First-principles data

Compound & Symmetry & System & Method & Remark & Density of states N(E) averaged over approximately E$_F$ ± 0.4 eV [states/eV per atom] \\
\hline
Ti$_3$Mn$_8$Ga & P3m1 & titanium-site magnesium (next to 12 Mn and 4 Ti), 1 out of 9 & r2SCAN meta-GGA & - & 1.011 \\
Ga$_3$Al$_2$N$_3$As$_2$ & R3m & arsenic-site tin (next to 4 Ga), doped with 12.5% tin & v2-sregTM & doubtful & 0.143 \\